Calculated properties

crystal, case, functional, remark, result
Ru(0001) (clean surface), "reaction Hf(NMe2)4 → Hf(NMe2)3* + NMe2* (Hf(NMe2)4 = tetrakis(dimethylamido)hafnium) at a full inhibitor layer of 1,3-diisopropylimidazol-2-ylidene (bound by IiPr → C9H15N2* + ½ H2; 1.9 per nm²), 1.57 nm² cell, gas at 10 Pa", transition-state theory on rev-vdW-DF2//r2SCAN+rVV10, "not checked against measurements; from a constrained structure, not a true saddle; with estimated vibrations", base-10 logarithm of the unimolecular rate constant from the adsorbed state in s⁻¹ at 250 °C -37.4
bare W(110), "reaction [C6H5N]H* + MoOCl4 → [C6H5N]MoCl4(OH)* at a full inhibitor layer of aniline (bound by aniline → C6H6N* + ½ H2; 2.7 per nm²), 1.48 nm² cell", r2SCAN+rVV10, -, reacting H···O separation at the transition state 1.11 Å; reacting Mo···N separation at the transition state 3.74 Å; reacting N···H separation at the transition state 1.45 Å